Calculated properties

crystal; space group; system; functional; remark; result
Sb₂SiSe₅; #36; -; r²SCAN+rVV10; -; net moment 0.00 μB per atom
YMo₄N₅; #12; -; DFT (r2SCAN); the magnetic order is undecided; "largest atomic moment 0.27 μB; magnetisation 0.00 T; size of the spin polarisation at Fermi level 0.00 %; lead of parallel spins over the best other order -1 meV per magnetic atom"
VMo₂N₄; #58; -; DFT (r2SCAN); -; volume 10.2 Å³ per atom
barium zinc oxide; #152; (022̄1) surface plane; DFT (r2SCAN); -; surface energy 0.91 J/m²
La₂ZnNiS₆; #4; -; r²SCAN+rVV10; -; "density 4.85 g/cm³; energy above competing phases 89 meV/atom; cohesive energy 4.87 eV/atom"
CaMn2F6; P-3m1; double counting: following, bands: r2scan, kelvin: 600; r²SCAN+DMFT at 600 K, paramagnetic; -; "gap of the paramagnet by DMFT 7.1 eV; paramagnet's largest lasting local moment along one axis by DMFT 4.93 μB; largest instantaneous local moment along one axis by DMFT 4.94 μB"
Ba10Mo10O29; P4/m; double counting: following, bands: r2scan, kelvin: 600; r²SCAN+DMFT at 600 K, paramagnetic; -; "paramagnet's gap by DMFT 0.0 eV; paramagnet's largest lasting local moment along one axis by DMFT 1.61 μB; largest instantaneous local moment along one axis by DMFT 2.27 μB"
MoCu₃; #2; -; DFT (r2SCAN); -; volume 12.6 Å³ per atom